Computed values

Ni₅Fe₄(100) in I4/mmm, no. 139, 11.3-Å-thick slab / DFT-HSE06 / theoretical band gap 0.00 eV
Rh₂FeTi₃(110) in P4/mmm, no. 123, 8.2-Å-thick slab / DFT (LDA) (remark: doubtful: it includes the strain energy of another functional's geometry) / surface energy 2.50 J/m2
Pb₆S₂TeSe₃ in C2, no. 5 / DFT-PBEsol (remark: doubtful: the gap is so narrow that the bands may be inverted) / hole mass (harmonic mean over directions) 0.096 m_e
Sr3CaAl8 in Cm, neutral Al vacancy (site 2 of 4), 36-atom cell / r²SCAN+SOC / density of states within about 0.4 eV of the Fermi level 0.468 states/eV per atom
Mg₅CaAs₄ in P3̄m1, no. 164, substitutional Al on the Mg site (site 1 of 3), 1 of 35 replaced / PET-OMat-S (machine-learned potential) / substitution energy 1.55 eV
Zr₂B(112̄0) in R3m, no. 160, 7.9-Å-thick slab / DFT-r2SCAN (remark: doubtful: the cells may differ in a second way, such as a distortion that only some of them made, so their differences needn't come from the stated change) / work function 3.17 eV
Y₃Mg₅ in Cmmm, no. 65, substitutional Zn on the Mg site (site 3 of 3), 1 of 20 replaced / DFT-r2SCAN / density of states within about 0.4 eV of the Fermi level 0.743 states/eV per atom
Mg2TiO4 in P-1 / DFT-r2SCAN / hole mass (harmonic mean over directions) 0.930 m_e
SnTiS₄(001) in P2₁/c, no. 14, 12.2-Å-thick slab / DFT-r2SCAN / electron affinity 5.35 eV
ordered Cd₀.₆Hg₀.₄S₀.₄Se₀.₆ in R3m, no. 160 / vdW-DF3-opt1 (remark: doubtful: it includes the strain energy of another functional's geometry) / formation energy -0.42 eV/atom
InCuZr in F4̄3m, no. 216 / DFT-PBEsol / density of states within about 0.4 eV of the Fermi level 0.296 states/eV per atom
ThCs₂I₆ in P3̄m1, no. 164 / HISS / theoretical band gap 4.35 eV
ordered LaIn₀.₅Ga₀.₅(110) in Fm3̄m, no. 225, 16.2-Å-thick slab / HSE12 (remark: doubtful: it includes the strain energy of another functional's geometry) / surface energy 0.89 J/m2
γ-InSe, atomically thin sheet, layer count 3 / r²SCAN+rVV10 / ionization potential 5.77 eV
K₂N₂F(010) in C2/m, no. 12, 3.8-Å-thick slab / DFT-HSE06 (remark: doubtful: it includes the strain energy of another functional's geometry) / surface energy 0.22 J/m2
WNbTa₂C₃(112̄0) in R3m, no. 160, 6.2-Å-thick slab / DFT-r2SCAN / mean distance to the nearest neighbour 2.066 Å / distance between the film's outermost nuclei 4.758 Å / shortest distance between two atoms 1.977 Å
GaCo₅Mn₆ in Cmmm, no. 65 / PET-OMat-S (machine-learned potential) / lowest optical phonon at the zone centre (negative if imaginary) 102.2 cm⁻¹
CoRh₅ in P3̄m1, no. 164 / DFT-PBEsol / density of states within about 0.2 eV of the Fermi level 1.276 states/eV per atom / spin polarisation near the Fermi level -6.96 % / shear modulus (Hill average) 162.5 GPa / Young's modulus (Hill average) 408.5 GPa / elastic constant C11 532.2 GPa / elastic constant C12 174.1 GPa
ZnAu₄Ge(100) in Fddd, no. 70, 9.4-Å-thick slab / DFT (LDA) (remark: doubtful: it includes the strain energy of another functional's geometry) / surface energy 1.05 J/m2
CdZn3S2Se2 in Amm2, As substituting for S (next to 2 Cd and 2 Zn), 25% As / mBJ / largest spin moment on one atom 0.344 μB
ordered Mg₀.₅Cd₀.₂₅Zn₀.₂₅O(100) in I4̄2m, no. 121, 9.4-Å-thick slab / DFT (LDA) / electron affinity 6.19 eV
Zn₆Au₂Pd(100) in C2/m, no. 12, 8.3-Å-thick slab / DFT-r2SCAN / work function 4.23 eV
Ca2MgRh3 in P63/mmc / DFT-PBEsol / density of states within about 0.4 eV of the Fermi level 0.885 states/eV per atom / shear modulus (Hill average) 30.13 GPa / Young's modulus (Hill average) 82.18 GPa / elastic constant C11 169.0 GPa / elastic constant C12 89.18 GPa / elastic constant C13 58.44 GPa
Ga₄In₄Mg(001) in I4/mmm, no. 139, 7.1-Å-thick slab / DFT-PBEsol (remark: doubtful) / density of states within about 0.2 eV of the Fermi level 0.267 states/eV per atom